Simulation summary

Within r2SCAN, monoclinic Ni2Pd3Pt2 (No. 12) is found to have a mean Bader charge (Ni) of 0.46 e, a mean Bader charge (Pd) of -0.04 e and a mean Bader charge (Pt) of -0.40 e.
Within r2SCAN, cubic YbNiH3 (No. 221) is found to have an energy of formation of -0.55 eV/atom.